Computed values

Formula & Space group & System & Method & Result \\
\hline
wurtzite MgSe & P63mc & (11-20) surface, 8.4 Å film & PBEsol & mean nearest-neighbour distance 2.516 angstrom; height difference between the highest and lowest nuclei in the film 6.670 angstrom; minimum interatomic distance 2.493 angstrom \\
1T-hafnium disulphide & P3̄m1 & 2D sheet, 5 layers & LDA & conduction-band effective mass 0.43 m_0 \\
TiVC2 & R-3m & (10-10) surface, 4.3 Å film & PBE & density of electronic states g(E) within roughly 0.2 eV on either side of the Fermi level 0.650 states/eV per atom \\
HfZr₃O₈ & P4̄m2 & Ta substitutional on Zr (site 2 of 2), 16.7% Ta & LDA & total magnetization of the cell 0.919 μ_B; highest spin moment of any atom 0.513 μ_B \\